First-principles data

Ag2ZrP2 (P-3m1) by PET-OMat-S (machine-learned potential) => elastic stiffness constant C44 52.77 GPa, Poisson's ratio (Hill) 0.310, isotropic aggregate VP 4.923 km/s, vt (polycrystal) 2.582 km/s, Debye temperature derived from elastic moduli 324.7 K
intermetallic ZrZnSn₂ (No. 123) by PET-OMat-S (machine-learned potential) => elastic stiffness constant C44 27.89 GPa, Poisson's ratio (Hill) 0.415
YCuOTe (No. 129) by PET-OMat-S (machine-learned potential) => elastic stiffness constant C44 13.23 GPa, Poisson's ratio (Hill) 0.337, isotropic aggregate VP 4.074 km/s, vt (polycrystal) 2.022 km/s, Debye temperature derived from elastic moduli 253.8 K
HfZr4Zn (P4/mmm) by PET-MAD-S 1.6 (machine-learned potential) => elastic stiffness constant C44 59.74 GPa, Poisson's ratio (Hill) 0.339, isotropic aggregate VP 3.973 km/s, vt (polycrystal) 1.961 km/s, Debye temperature derived from elastic moduli 235.2 K
intermetallic NbMn (No. 221) by HSE06 => elastic stiffness constant C44 101.2 GPa, Poisson's ratio (Hill) 0.270, isotropic aggregate VP 6.825 km/s, vt (polycrystal) 3.832 km/s, Debye temperature derived from elastic moduli 525.7 K
intermetallic TiAg₂ (No. 129) by EAM (force field) => elastic stiffness constant C44 47.59 GPa, Poisson's ratio (Hill) 0.363, isotropic aggregate VP 4.050 km/s, vt (polycrystal) 1.878 km/s, Debye temperature derived from elastic moduli 242.5 K
HgIn₄As₄Se (No. 160) by SevenNet-l3i5+D3(BJ) (machine-learned potential) => elastic stiffness constant C44 16.28 GPa, Poisson's ratio (Hill) 0.343, isotropic aggregate VP 3.579 km/s, vt (polycrystal) 1.750 km/s, Debye temperature derived from elastic moduli 191.0 K
titanium gold telluride Ti₆AuTe₂ (No. 189) by PBEsol => elastic stiffness constant C44 52.90 GPa, Poisson's ratio (Hill) 0.328, isotropic aggregate VP 5.110 km/s, vt (polycrystal) 2.585 km/s, Debye temperature derived from elastic moduli 330.0 K
Cd2HgZnS4 (P-4m2) by PET-OMAD-S (machine-learned potential) => elastic stiffness constant C44 27.96 GPa, Poisson's ratio (Hill) 0.359, isotropic aggregate VP 4.035 km/s, vt (polycrystal) 1.890 km/s, Debye temperature derived from elastic moduli 221.5 K
Sn₅SSe₂Te₂ (No. 160) by r2SCAN => elastic stiffness constant C44 19.16 GPa, Poisson's ratio (Hill) 0.274, isotropic aggregate VP 3.018 km/s, vt (polycrystal) 1.684 km/s, Debye temperature derived from elastic moduli 181.2 K
zirconium niobium vanadium nitride Zr₂Nb₂VN₅ (No. 156) by PET-OMAD-S (machine-learned potential) => elastic stiffness constant C44 139.9 GPa, Poisson's ratio (Hill) 0.250, isotropic aggregate VP 8.056 km/s, vt (polycrystal) 4.654 km/s, Debye temperature derived from elastic moduli 697.3 K
Sr₃PBr₃ (No. 221) by LDA => elastic stiffness constant C44 12.55 GPa, Poisson's ratio (Hill) 0.276, isotropic aggregate VP 4.199 km/s, vt (polycrystal) 2.337 km/s, Debye temperature derived from elastic moduli 246.0 K